DFT results

At the r2SCAN+rVV10 level, the (10-10) surface of SrP (P-62m) shows a surface energy of 1.1 J/m2.
At the r2SCAN+rVV10 level, the (11-20) surface plane of CeMo6S8 (cerium molybdenum sulfide) (R-3) shows a workfunction of 5.2 eV.
According to DFT (r2SCAN), Mn3Ga2O8 (manganese gallium oxide) (C2/m) has a largest atomic magnetic moment of 3.21 μB, a spontaneous magnetization of 0.00 T and a min(E_non-FM) − E_FM of -39 meV per magnetic atom.
According to AFQMC on cohesion (against r2SCAN), cubic antiperovskite Na3OCl has a change in cohesive energy on going from DFT to auxiliary-field QMC of 0.05 eV/atom.
According to DFT (r2SCAN), NiIrSi (F-43m) has a G-modulus of 88 GPa and an E-modulus of 234 GPa.
According to hybrid DFT (HSE06), Ag3MnCl6 (silver manganese chloride) (P21/c) has a calculated minimum direct energy gap of 1.48 eV, a crystal density of 4.04 g/cm^3 and a decomposition energy ΔE_d (compound minus competing phases) of 28 meV atom⁻¹.
At the DFT (r2SCAN) level, ZnSeO4 (F-43m) shows a crystal density of 2.55 g/cm^3, a decomposition energy ΔE_d (compound minus competing phases) of 137 meV atom⁻¹ and a cohesion energy of 3.46 eV/atom.
At the r2SCAN+U level, CrTi2O5 (chromium titanium oxide) (P-1) shows a calculated electronic band gap of 0.8 eV.
At the DFT (r2SCAN) level, the (111) surface of BaSn3S4 (Pm) shows a surface energy of 0.3 J/m2.
At the hybrid DFT (HSE06) level, beta-ScO2H shows a calculated minimum direct energy gap of 6.43 eV.
According to DFT (r2SCAN), Co4GaGe3 (cobalt gallium germanide) (R3) has a magnetization μ_0M (r2SCAN) of 0.36 T.
At the r2SCAN+rVV10 level, SbAs3Te6 (Cm) shows a formation energy per atom of 0.0 eV/atom.
According to DFT (r2SCAN), Ti3O (titanium oxide) (P-31c) has a net magnetic moment μ of 0.0 Bohr magnetons per atom.
According to derived from diffusion Monte Carlo on cohesion (with LDA's fixed nodes) and from the RPA on formation and cohesion (on r2SCAN's orbitals), Ba(C6H4O2N)(NO3) (P-1) has a RPA underestimate of E_coh of 0.26 eV/atom.
According to DFT (r2SCAN), BaCoO2 (P3121) has a compression modulus of 91 GPa.
According to r2SCAN+U, NaLiFe2Si4O12 (C2) has a largest atomic magnetic moment of 4.01 μB, a spontaneous magnetization of 0.00 T and a min(E_non-FM) − E_FM of -7 meV per magnetic atom.
At the DFT (PBEsol) level, Fe5Ni2 intermetallic (C2/m) shows a crystal density of 9.07 g/cm^3, a decomposition energy ΔE_d (compound minus competing phases) of 109 meV atom⁻¹ and a DOS(E_F) of 1.18 per eV per atom.
According to DFT (r2SCAN), Sr2Mg2P3 (strontium magnesium phosphide) (C2/m) has a net magnetic moment μ of 0.0 Bohr magnetons per atom.
According to DFT (r2SCAN), K2MnS2 (potassium manganese sulfide) (Ibam) has a crystal density of 2.46 g/cm^3, a decomposition energy ΔE_d (compound minus competing phases) of -41 meV atom⁻¹ and a cohesion energy of 3.52 eV/atom.
According to DFT (r2SCAN), Sc6Ni2Rh intermetallic (Immm) has a formation energy per atom of -0.5 eV/atom.
According to DFT (r2SCAN), ordered K0.5Li0.5F (P4/nmm) has a calculated electronic band gap of 7.6 eV.
At the DFT (r2SCAN) level, SrZn2O3 (strontium zinc oxide) (Immm) shows a net magnetic moment μ of 0.0 Bohr magnetons per atom.
According to PBEsol+DMFT at 600 K with a fixed double counting, paramagnetic, Sr3Ni7N4 (strontium nickel nitride) (Immm) has a paramagnetic DMFT band gap of 0.0 eV, a m*/m_DFT from DMFT of 2.02, a Sommerfeld coefficient γ per formula unit from DMFT of 76.9 mJ/(mol K²), a largest equal-time local moment ⟨m_z²⟩^(1/2) from dynamical mean-field theory (DMFT) of 1.08 μB and a largest persistent on-site moment along one axis in the paramagnetic DMFT solution of 0.45 μB.
According to DFT (r2SCAN), the (11-20) surface plane of Sm3Mg2Al intermetallic (P-3m1) has a workfunction of 3.6 eV.